We ran LDA on Ge3C2 (Imm2, no. 44) and found that its density of states within about 0.2 eV of the Fermi level is 0.058 states/eV per atom.
We ran r²SCAN on the (110) surface of HfTiSi4 (F222) (6.3 Å film) and found that its density of states within about 0.2 eV of the Fermi level is 0.479 states/eV per atom.
We ran LDA on SrMgPd2Ga (I-4m2, no. 119) and found that its density of states within about 0.2 eV of the Fermi level is 0.460 states/eV per atom.
When the (11-20) surface of HfZrC (P3m1, no. 156) (slab thickness = 4.9 Å) is calculated with GGA-PBEsol, the density of states within about 0.2 eV of the Fermi level is 0.999 states/eV per atom.
When the (100) surface of LaRuGe3 (I4mm, no. 107) (slab thickness = 4.4 Å) is calculated with r²SCAN, the density of states within about 0.2 eV of the Fermi level is 0.510 states/eV per atom.
When the (110) surface of Ag9Cu (Pmmm, no. 47) (slab thickness = 6.9 Å) is calculated with HSE (remark: doubtful), the density of states within about 0.2 eV of the Fermi level is 0.207 states/eV per atom.
When the (11-20) surface of LaAg2Sn (P6_3/mmc, no. 194) (slab thickness = 11.9 Å) is calculated with SOGGA, the density of states within about 0.2 eV of the Fermi level is 0.672 states/eV per atom.
We ran GGA-PBEsol on a (001) film of CaGaAl2 (about 11 Å thick (on the ordered crystal's own axes)) (remark: doubtful) and found that its density of states within about 0.2 eV of the Fermi level is 0.443 states/eV per atom.
When the (001) surface of Ag2Te3 (Immm) (9.9 Å film) is calculated with GGA-PBEsol (remark: doubtful), the density of states within about 0.2 eV of the Fermi level is 0.228 states/eV per atom.
We ran WC on a film with its surfaces parallel to the (010) planes of Nb3Pd (~9 Å slab cut parallel to {110} of the cubic parent structure, with Zr occupying the outermost Nb sites) and found that its density of states within about 0.2 eV of the Fermi level is 1.265 states/eV per atom.
When the (010) surface of V2Rh3 (Immm, no. 71) (slab thickness = 3.6 Å) is calculated with GGA-PBEsol, the density of states within about 0.2 eV of the Fermi level is 0.937 states/eV per atom.
When the (100) surface of Au3In5Sb (Imm2) (9.3 Å film) is calculated with r²SCAN, the density of states within about 0.2 eV of the Fermi level is 0.389 states/eV per atom.
We ran GGA-PBEsol on the (11-20) surface of CaSn2 (R-3m) (4.4 Å film) and found that its density of states within about 0.2 eV of the Fermi level is 0.506 states/eV per atom.
We ran HSE on the (10-11) surface of Sc4Ir2Rh (R-3m) (7.6 Å film) and found that its density of states within about 0.2 eV of the Fermi level is 0.522 states/eV per atom.
We ran GGA-PBEsol on the (110) surface of VPd2Ag (P4/mmm, no. 123) (slab thickness = 3.9 Å) and found that its density of states within about 0.2 eV of the Fermi level is 1.012 states/eV per atom, its spin polarisation near the Fermi level is -6.64 % and its largest spin moment on one atom is 1.172 μB.
When a film with its surfaces parallel to the (010) planes of CaAgGe2 (thickness: approx. 8 Å, indexing: ordered cell, substitution: Au for outermost Ag) is calculated with r²SCAN, the density of states within about 0.2 eV of the Fermi level is 0.434 states/eV per atom.